Simulation summary

With HSE, we obtain for a neutral In-on-Ir antisite (In_Ir) in hexagonal SrIr₂In₉ (P6/mmm) (vs. pure elements, 36 atoms/cell) (remark: doubtful: it includes the strain energy of another functional's geometry) a ΔEf of 2.90 eV.

Calculations on a neutral vacant Pt site (Va_Pt) (site 1 of 7) in orthorhombic Fe₃Pt₁₃ (Amm2) (in the iron-rich limit, using a cell of 32 atoms) with SevenNet-0 (machine-learned potential) yield a ΔEf of 0.79 eV.